First-principles data

SiO2(101) (α-cristobalite, 4.9 single silanols/nm²), band of the O-H stretch of weakly hydrogen-bonded OH bonded to Si (the lower in wavenumber of 2 such; 2 modes per cell) at the reacting site before the step O-SiMe3* + Si2Cl6 → O-Si(SiCl3)Cl2* + SiMe3Cl (earlier: SiMe3(NMe2) binds at O-H and loses NMe2 as HNMe2; SiCl3 = trichlorosilyl), cell covering 1.6 square nanometres by r²SCAN+rVV10 → average length of the bonds undergoing the stretching vibration 0.968 Å, axial component of the bond's Cartesian interatomic force constant 47.0 eV/Å², H···O hydrogen bond distance 2.32 Å